Computed values

When Zr single atom on pristine GaSe monolayer, free-standing is calculated with rev-vdW-DF2 on r2SCAN+rVV10 geometries (remark: not checked against measurements; the atom pulls one of the sheet's from its place), the ΔE‡ for passage through the sheet, relative to the landing site is 2.23 eV. We ran rev-vdW-DF2 on the reaction Ni(Me-amd)2(g) + 3 Al(CH3)3(g) → NiAl(s) + 2 Al(Me-amd)(CH3)2(g) + 5 CH3(g) (Me-amd: N,N'-dimethylacetamidinate) (remark: this method missed its lab check, putting depositions too far uphill) and found that its electronic energy change of the reaction, ΔE is 3.70 eV, its Gibbs free energy of reaction at 200 °C and 1 bar partial pressure of each gas is 1.53 eV, its Gibbs free energy of reaction at 300 °C and 1 bar partial pressure of each gas is 1.16 eV and its Gibbs free energy of reaction at 400 °C and 1 bar partial pressure of each gas is 0.78 eV. We ran DD-PBE0 on HSE06 geometries on a complex of a gallium-site vacancy and sulfur on the phosphorus site in GaP (charge -1, spin 1/2, about Cs symmetry, nucleus: Ga with 4 P at 2.33 to 2.38 Å, 2.33 Å from the atom with the most spin, mean of 2 alike) (remark: the isotropic part lacks core polarization) and found that its Fermi contact term for ⁶⁹Ga is -30.1 MHz and its b(⁶⁹Ga) (axial hf term, A∥ = a + 2b) is 1.52 MHz. We ran optB86b-vdW on r2SCAN geometries on interstitial niobium diffusion in ZrN (space group No. 225) (remark: not checked against measurements) and found that its barrier to long-range 3D migration is 1.12 eV and its solution energy at the highest saddle point, relative to bulk Nb is 11.24 eV. When Co(acac)3 adsorbed on Si-terminated CoSi2(111) precovered with 2.0 acac per nm² (1.49 nm² cell, acac: acetylacetonate) is calculated with rev-vdW-DF2, the max. C-C bond length (adsorbate) is 1.51 Å, the largest Co-O bond length inside the adsorbate is 1.90 Å and the r(C–O) within the adsorbate is 1.28 Å. We ran rev-vdW-DF2//r2SCAN+rVV10 on the ligand transfer F* + GaCl3 → Cl* + GaFCl2, which hands Cl to a top Zn atom (originally bonded to 5 F) on ZnF₂(110) slab (surface area of 1.65 nm² per cell) (remark: not checked against measurements) and found that its lowest bound-state energy found, referenced to the separated reactants is -1.84 eV and its reaction energy from the deepest bound state found to the separated products is 1.89 eV. We ran r2SCAN+rVV10 on Pca2₁ HfO₂ with 6.25% Ce on the cation sites ((001) film, +1% biaxial strain, Hf₃₀Ce₂O₆₄ SQS cell, homogeneous polarization switching with polar and spacer layers interchanged) and found that its transition-state cell volume normalized per cation site is 34.13 Å³ and its calculated band gap E_g (at the transition state) is 2.66 eV. When sphalerite-structure AlN:(In,La) with 16.7 at.% In and 16.7 at.% La relative to all cations (fully relaxed Al₃₂In₈La₈N₄₈ supercell, one special quasi-random structure) is calculated with r2SCAN+rVV10 (remark: the same calculation in HSE06 missed its lab check), the calculated band gap E_g (counting any defect levels) is 2.06 eV. When the etch step SOCl2(g) → Cl (on 1 Hf) + SOCl (on 1 Hf and 1 O), with the surface's O-Hf formed, and Hf-O parted (SOCl2 breaking its S-Cl bond) on clean amorphous HfO₂ surface (surface area of 1.19 nm² per cell) is calculated with transition-state theory on r2SCAN+rVV10 (remark: not checked against measurements; one patch of a glass that a learned potential made), the lg(k/s⁻¹) at 25 °C, reactant already adsorbed is 6.6, the lg(k/s⁻¹) at 250 °C, reactant already adsorbed is 8.9 and the lg(k/s⁻¹) at 600 °C, reactant already adsorbed is 10.1. When the Si(NH₂)F₂-N(SiH₃)₂ + 2 HF reaction in water (Si–N cleavage, silicon nitride cluster model) (associative route in 1 M pre-associated etchant with 3 extra explicit solvent waters) is calculated with PBE0-D3(BJ)/SMD//B3LYP-D4 (remark: this method missed its lab check; rough, as its top isn't a saddle; ωB97M-V's Si-N barriers are far below those from measured etch rates), the ΔG‡ at 25 °C (maximum rise in G from the reactants or any prior minimum) is 38.3 kJ mol⁻¹ and the log10(k_Eyring/s⁻¹) per bond at 25 °C with 1 mol/L pre-associated etchant is 6.1. We ran r2SCAN with semicore states on an O atom (bonded to 1 In and 2 Ga at 1.83 to 2.07 Å) in a-InGaZnO (In:Ga:Zn = 1:4:1) (quenched, defect-free, sample ID 8) (remark: such values missed their lab check; a learned potential made the glass) and found that its nuclear quadrupole coupling constant C_Q of ¹⁷O is 5.87 MHz. When polar orthorhombic (Pca21) Hf₀.₅Zr₀.₅O₂ with Mg on 6.25% of the cation sites and compensating vacancies on 3.12% of the O sites (biaxially strained (-2%) (111) film, one Hf₁₅Zr₁₅Mg₂O₆₂ special quasi-random supercell, monodomain state, direction 1 the long axis and direction 3 the polar axis, with P measured from fluorite) is calculated with DFT (r2SCAN) (remark: not checked against measurements), the piezoelectric tensor component e33 is -1.08 C m⁻², the piezoelectric tensor component e31 is -0.62 C m⁻², the piezoelectric tensor component e32 is -1.25 C m⁻², the piezoelectric tensor component e15 is -0.04 C m⁻² and the piezoelectric tensor component e24 is 0.74 C m⁻².